Computed values

DFT-LDA run on YGe2SbTe5 (space group P3m1), neutral Te-on-Sb antisite, 36-atom cell, from the pure elements (remark: doubtful: it includes the strain energy of another functional's geometry) finished: defect formation enthalpy ΔH_f = 1.1 eV
GGA-PBEsol run on corundum-type gallium(III) oxide, (0001) surface plane, 6.7 Å film finished: average distance from each atom to its closest neighbor = 1.866 angstrom, film thickness (nucleus to nucleus) = 4.506 angstrom, smallest interatomic separation = 1.781 angstrom